Simulation summary

Calculations on an α-In2Se3-type monolayer of In2S3 (at -2% biaxial strain, in a form with sixfold metals and the middle anion moved towards a lower metal, on the polar form's lattice) with r2SCAN (remark: not checked against measurements) yield an energy relative to the polar form of -37.87 meV per 5-atom cell.
With ωB97X-D3(BJ), we obtain for the gas-phase MoOF<sub>4</sub>···Si(NH<sub>2</sub>)(OSiH<sub>3</sub>)<sub>3</sub> reactant complex leading to MoO(NHSi(OSiH<sub>3</sub>)<sub>3</sub>)F<sub>3</sub> + HF (singlet; second reactant: a molecular model of an amino group on oxide; surface modeled: silicon oxynitride) an entropy at 298 K and 1 bar relative to the separated reactants of -188.3 J/(mol K) and a total Hirshfeld charge on the first reactant's atoms of -0.08 e.
Calculations on a C atom (bonded to 3 C) of intact adsorbed Pt(MeCp)Me3 on (2×2)-O/Ru(0001) (0.25 ML, hcp hollow) (coverage 0.99 per nm²) with r2SCAN ΔSCF on r2SCAN+rVV10 geometries (remark: its lab check passed, but had no case like this; partly dissociated, with a bond stretched by over 18%) yield a core-level C 1s binding energy (from the Fermi level, calibrated to one measured line) of 283.69 eV.
Calculations on nitrogen substituting for oxygen in amorphous indium zinc oxide with In:Zn = 5:1 (at an O site originally bonded to Zn at 1.97 Å, Zn at 2.01 Å, In at 2.16 Å, In at 2.18 Å) with r2SCAN (remark: a learned potential made the glass; not checked against measurements, and a related check on crystals missed; one site in one model; in a larger cell the conduction band may take its electrons) yield a transition level above valence band (+1/-1) of 0.47 eV.
Calculations on the gas-phase dissociative ionization e⁻ + HfCl2(NMe2) → HfCl(NMe2) + Cl⁺ + 2 e⁻ with B2GP-PLYP-D3(BJ)//ωB97X-D3(BJ) (remark: not checked against measurements; the spin-orbit correction may lower a closed shell slightly too much) yield a thermochemical threshold energy at 0 K of 18.10 eV.
Calculations on a Cl atom (bonded to Al of the surface) of reacted HCl (split into Cl (on Al) and H (on Al)) on bare Al(111) (coverage 0.91 per nm²) with RPBE ΔSCF on r2SCAN+rVV10 geometries (remark: not checked against measurements; other products may be lower) yield a core-level Cl 2p3/2 binding-energy shift (relative to Cl bonded to H in gaseous HCl, after adding the adsorbate-free surface's work function) of -5.30 eV.
Calculations on an O atom (neighbours In at 2.09 Å (which has 6 O), In at 2.09 Å (5 O), In at 2.23 Å (5 O); 3.59 Å from the defect) at an O vacancy (charge +2; the missing O was bonded to 3 In; nearest metals In at 2.5 Å, In at 2.9 Å, In at 3.2 Å, In at 3.6 Å and In at 3.8 Å) in In<sub>2</sub>O<sub>3</sub> in the amorphous state (1 eV broadening, energy scale calibrated to ZnO's measured peak) with LAK with a full core hole on r2SCAN geometries (remark: such values missed their lab check; a learned potential made the glass; includes a lasting rearrangement of the glass) yield an onset of the O K-edge absorption (where the cross-section reaches 0.25 Mb) of 530.97 eV, a centroid of the O K-edge absorption (over 528 to 548 eV) of 538.11 eV, a peak energy of the O K-edge absorption (1st of 4 peaks) of 532.7 eV, a peak energy of the O K-edge absorption (2nd of 4 peaks) of 536.4 eV, a peak energy of the O K-edge absorption (3rd of 4 peaks) of 538.1 eV and a peak energy of the O K-edge absorption (4th of 4 peaks) of 545.2 eV.
Calculations on V_O with added S near the a-Al<sub>2</sub>O<sub>3</sub>/a-InGa<sub>3</sub>Zn<sub>2</sub>O<sub>8</sub> interface (0.3 Å into the amorphous InGa3Zn2O8 from interface 1) with HISS (remark: one site in one model; includes a wider rearrangement of the stack; not checked against measurements) yield a binding energy (positive if bound) relative to a free S atom (charge +1 before and after) of 2.40 eV.
Calculations on SiMe3Cl adsorbed on hydroxylated hexagonal La2O3(0001), with 10.0 OH per nm² (coverage 0.83 per nm², reacted: split into SiC3H9 (on O) and Cl (on La), 1 Si-Cl bond opened) with HSE06-D3//r2SCAN+rVV10 (remark: not checked against measurements; one of several forms of this termination; the surface is metastable, as it has a lower form; other products may be lower) yield a reactive adsorption energy from the gas (negative if exothermic) of -2.69 eV.
With r2SCAN+rVV10, we obtain for the reaction Si-OH + H2 → Si-H + H2O of one molecule with one Si-OH bond in amorphous SiO2 with one OH group to six Si (modelled as Si36O75H6) (at one 1.62 Å bond picked as typical, with the attacked Si bonded to 4 O, and the leaving O to 1 H and 1 Si at an angle of 124° to the bond, before the molecule comes) (remark: the glass is a bond-switching model) a Bader charge of the attacked Si of 3.26 e and a Bader charge of the leaving O of -1.48 e.
Calculations on the head-to-tail 90° domain wall on the (101) plane in Pca21 HfO<sub>2</sub> (a twin that exchanges a and c, by the operation (c,b,a)) with PBEsol (remark: not checked against measurements) yield a wall energy of 405.8 mJ/m², a barrier for the whole wall to move one step (with oxygen staying in its cation tetrahedron) of 191.6 mJ/m² and a change in polarization across the wall (with oxygen staying in its cation tetrahedron) of 75.5 μC/cm².
With PBEsol on HSE06 geometries, we obtain for Li on Zn's site next to N on O's site in InGaZnO4 (space group P2/m) (Ga and Zn ordered in rows, charge +3, spin 1/2, on the O site with 2 Ga and 2 Zn at a mean 1.99 Å, about C1 symmetry) a net spin on all the Ga atoms of 0.02 electrons, a net spin on all the In atoms of 0.02 electrons, a net spin on all the Li atoms of 0.03 electrons, a net spin on all the N atoms of 0.55 electrons, a net spin on all the O atoms of 0.38 electrons and a net spin on all the Zn atoms of 0.01 electrons.